IrNiCuAl (F-43m, No. 216), (110) face, 8.2 Å thick layer / r²SCAN / ⟨dNN⟩: 2.484 Å / geometric slab thickness excluding atomic radii: 6.559 Å / shortest interatomic distance d_min: 2.456 Å
MgSbSe2Br (C2/m, No. 12), (010) face, 7.9 Å thick layer / HSE / ⟨dNN⟩: 2.559 Å / geometric slab thickness excluding atomic radii: 6.620 Å / shortest interatomic distance d_min: 2.448 Å
MnS2 (R-3m, No. 166), 2D sheet, 1-layer-thick film / rVV10 / ⟨dNN⟩: 2.352 Å / vertical distance between the top and bottom atoms: 2.675 Å / a-axis length: 3.352 Å
V4WRu (P4/mmm, No. 123), (110) face, 8.4 Å thick layer / r²SCAN / ⟨dNN⟩: 2.527 Å / geometric slab thickness excluding atomic radii: 6.400 Å / shortest interatomic distance d_min: 2.456 Å
CrAl4, (101) film, about 12 Å thick ({215} on the underlying tetragonal axes), with In for the outermost Al / GGA-PBEsol / ⟨dNN⟩: 2.634 Å / vertical distance between the top and bottom atoms: 12.21 Å / dNN between a substituted site and the rest of the film: 2.836 Å
Y2PtGa2 (C2/m), (010) surface, 8.5 Å film / r²SCAN / ⟨dNN⟩: 2.685 Å
BaPb3 (R-3m), (0001) surface, 5.7 Å film / r²SCAN / ⟨dNN⟩: 3.328 Å / geometric slab thickness excluding atomic radii: 3.383 Å / shortest interatomic distance d_min: 3.196 Å
Y5SnS4 (I4/m, No. 87), (100) face, 13.3 Å thick layer / r²SCAN / ⟨dNN⟩: 2.733 Å / geometric slab thickness excluding atomic radii: 12.47 Å / shortest interatomic distance d_min: 2.617 Å
Ag2GaBS4 (I-4, No. 82), (100) face, 13.7 Å thick layer / HSE / ⟨dNN⟩: 2.124 Å / geometric slab thickness excluding atomic radii: 13.52 Å / shortest interatomic distance d_min: 1.877 Å
Rh3Al4 (R-3m, No. 166), (10-11) face, 10.7 Å thick layer / r²SCAN / ⟨dNN⟩: 2.469 Å / geometric slab thickness excluding atomic radii: 9.544 Å / shortest interatomic distance d_min: 2.420 Å
LaCuAlSi2 (I-4m2, No. 119), (100) face, 8.1 Å thick layer / r²SCAN / ⟨dNN⟩: 2.576 Å / geometric slab thickness excluding atomic radii: 6.761 Å / shortest interatomic distance d_min: 2.387 Å
Ag3Cu7 (Pmmm, No. 47), (110) face, 6.1 Å thick layer / r²SCAN / ⟨dNN⟩: 2.508 Å / shortest interatomic distance d_min: 2.375 Å
Pt3Pd2Zn4 (P-3m1, No. 164), (11-20) face, 8.5 Å thick layer / r²SCAN / ⟨dNN⟩: 2.564 Å / geometric slab thickness excluding atomic radii: 6.674 Å / shortest interatomic distance d_min: 2.538 Å
CaCuBi, thin (110)-oriented layer, ≈9 Å thick, Ca → Mg substitution at the outermost Ca sites / GGA-PBEsol / ⟨dNN⟩: 2.719 Å / vertical distance between the top and bottom atoms: 7.391 Å / dNN between a substituted site and the rest of the film: 2.706 Å
BaAs3 (P21/c, No. 14), (010) face, 15.7 Å thick layer / r²SCAN / ⟨dNN⟩: 2.654 Å / geometric slab thickness excluding atomic radii: 15.70 Å / shortest interatomic distance d_min: 2.377 Å
GaSF (P3m1), sheet, 4 layers / r²SCAN+D3(BJ) / ⟨dNN⟩: 1.923 Å / vertical distance between the top and bottom atoms: 18.39 Å / average interlayer spacing: 5.231 Å